DFT results

[DFT-PBE] W2MoSi4Ge2 in No. 5: lattice parameter a = 4.684 Å, unit cell dimension b = 8.151 Å, lattice parameter c = 6.700 Å, theoretical density = 9.364 g/cm^3, mean nearest-neighbour distance = 2.587 Å, cell angle beta (conventional cell) = 90.20 °
[DFT-PBE] In2NP in No. 156: lattice parameter a = 3.876 Å, lattice parameter c = 6.453 Å, theoretical density = 5.433 g/cm^3, mean nearest-neighbour distance = 2.296 Å, separation of the closest pair of atoms = 2.191 Å
[r2SCAN+D3(BJ)] Hf2ZrS2Se4 in No. 8, As on the S site, sublattice concentration 1/6: lattice parameter a = 6.456 Å, unit cell dimension b = 11.19 Å, lattice parameter c = 6.063 Å, mean dopant–neighbour distance over the 3 closest atoms = 2.654 Å, per-atom volume change ΔV/V0 = -1.340 %
[DFT-PBEsol] RbCuO in I4/mmm, Mn substituting for Cu, 1 in 12: lattice parameter a = 9.454 Å, lattice parameter c = 5.806 Å, mean dopant–neighbour distance over the 2 closest atoms = 1.850 Å, per-atom volume change ΔV/V0 = 0.980 %
[DFT-PBEsol] Li2O in Fm-3m: lattice parameter a = 4.585 Å; vs experiment: a = 4.628 Å (antifluorite)
[PBE+D3(BJ)] BiVSe4 in P-6m2, Pb substituting for Bi, 1 in 4: lattice parameter a = 3.487 Å, mean dopant–neighbour distance over the 6 closest atoms = 2.909 Å, per-atom volume change ΔV/V0 = -0.442 %
[DFT-PBEsol] gallium aluminum nitride (GaAlN2) in No. 156: lattice parameter a = 3.146 Å, lattice parameter c = 5.096 Å
[PBE+D3(BJ)] tungsten molybdenum sulfide (WMoS4) in No. 6: lattice parameter a = 5.465 Å, unit cell dimension b = 3.155 Å, lattice parameter c = 6.278 Å, theoretical density = 6.541 g/cm^3, mean nearest-neighbour distance = 2.402 Å, cell angle beta (conventional cell) = 106.9 °
[DFT-PBEsol] beta-BeO, N on the O site, 6.25% N-doped: lattice parameter a = 4.621 Å, lattice parameter c = 2.705 Å, mean dopant–neighbour distance over the 4 closest atoms = 1.701 Å, per-atom volume change ΔV/V0 = 0.874 %
[DFT-PBE] zirconium titanium nitride (ZrTiN) in No. 65: lattice parameter a = 7.029 Å, unit cell dimension b = 7.677 Å, lattice parameter c = 3.175 Å, theoretical density = 5.935 g/cm^3, mean nearest-neighbour distance = 2.158 Å, separation of the closest pair of atoms = 2.113 Å
[DFT-PBE] B2AsSb in R3m: lattice parameter a = 3.577 Å, lattice parameter c = 17.55 Å
[DFT-PBE] NbSiC2 in P63mc, Bi substituting for Si, 1 in 8: lattice parameter a = 3.245 Å, lattice parameter c = 11.33 Å, mean dopant–neighbour distance over the 4 closest atoms = 2.322 Å, per-atom volume change ΔV/V0 = 4.112 %
[DFT-PBEsol] Hf4Nb2CN5 in No. 156: lattice parameter a = 3.169 Å, lattice parameter c = 15.49 Å
[DFT-PBEsol] GeSi2 in No. 1, In on the Ge site (site 4 of 4), sublattice concentration 1/12: lattice parameter a = 3.909 Å, unit cell dimension b = 7.828 Å, lattice parameter c = 8.760 Å, mean dopant–neighbour distance over the 4 closest atoms = 2.538 Å, per-atom volume change ΔV/V0 = 1.129 %
[PBE+D3(BJ)] In2SeS in R3m: lattice parameter a = 3.957 Å, lattice parameter c = 24.51 Å, theoretical density = 5.106 g/cm^3, mean nearest-neighbour distance = 2.598 Å, average interlayer spacing = 8.170 Å
[DFT (r2SCAN)] alpha-Zr in No. 194, Ti substitutional, sublattice concentration 1/36: lattice parameter a = 3.238 Å, lattice parameter c = 5.140 Å, mean dopant–neighbour distance over the 12 closest atoms = 3.171 Å, per-atom volume change ΔV/V0 = -0.697 %
[DFT-PBEsol] zirconium tungsten carbide (Zr2W2C3) in No. 160: lattice parameter a = 3.143 Å, lattice parameter c = 30.52 Å
[DFT-PBE] nickel manganese selenide (Ni6MnSe8) in No. 225: lattice parameter a = 9.998 Å
[DFT-PBE] cobalt platinum nickel silicide (CoPt2NiSi4) in No. 6, Au on the Ni site, sublattice concentration 1/4: lattice parameter a = 5.375 Å, unit cell dimension b = 3.508 Å, lattice parameter c = 5.920 Å, mean dopant–neighbour distance over the 10 closest atoms = 2.662 Å, per-atom volume change ΔV/V0 = 2.144 %
[DFT-PBEsol] LiAgTa2Te6 in C2/m: lattice parameter a = 15.27 Å, unit cell dimension b = 3.658 Å, lattice parameter c = 8.840 Å, theoretical density = 8.359 g/cm^3, mean nearest-neighbour distance = 2.777 Å, cell angle beta (conventional cell) = 90.85 °
[DFT-PBE] CuAlGe2P4 in I-4, Zn substituting for Al, 1 in 4: lattice parameter a = 5.434 Å, lattice parameter c = 10.86 Å, mean dopant–neighbour distance over the 4 closest atoms = 2.374 Å, per-atom volume change ΔV/V0 = -0.202 %
[DFT (LDA)] magnesium cadmium zinc oxide (MgCdZn4O6) in No. 156: lattice parameter a = 3.235 Å, lattice parameter c = 15.90 Å
[DFT-PBE] HfSi5C6 in Pm: lattice parameter a = 5.494 Å, unit cell dimension b = 3.166 Å, lattice parameter c = 7.855 Å
[DFT-PBE] intermetallic Cu3Al4 in No. 12: lattice parameter a = 8.823 Å, unit cell dimension b = 2.873 Å, lattice parameter c = 7.864 Å, theoretical density = 5.005 g/cm^3, mean nearest-neighbour distance = 2.596 Å, cell angle beta (conventional cell) = 96.42 °